When Wᵢ in Zn₃WN₄ [Pmn2₁, orthorhombic] (equilibrated with the crystal's decomposition phases) is calculated with r2SCAN with HSE06 band edges, the formation energy with Fermi level in mid gap is 6.64 eV.